| crystal | space group | theory | result |
|---|---|---|---|
| monoclinic tricadmium tellurate | - | r2SCAN shifted to the HSE06 gap | refractive index at 589 nm (at 55° from c) 2.09; refractive index at 589 nm (at 20° from a) 2.09; refractive index at 589 nm (along b) 2.10 |
| C₁₅H₁₃AgN₈O₃ | P1̄ | HSE06 hybrid DFT | calculated least direct gap 4.00 eV; calculated band gap with spin-orbit coupling 3.93 eV |